rev-vdW-DF2//r2SCAN+rVV10 predicts that H2O2 adsorbed on hydroxylated β-Ga2O3(010) with 5.8 terminal OH and 5.8 bridging OH per nm² (coverage 0.73 per nm², intact) (remark: not checked against measurements) has an adsorption energy (negative if bound) of -1.00 eV.